Calculated properties

coincidence interface of B20 CoSi(001) with N-terminated TiN(111), matched at 6:15 surface cells, rotated by 0°, TiN strained by 1.5% and -2.4% by r2SCAN meta-GGA (remark: not checked against measurements; an idealized interface; the interface was relaxed in a higher electronic state; its electronic or magnetic state is unsure) -> work of separation for cleavage within the CoSi, with its interfacial layer left attached 3.31 J/m2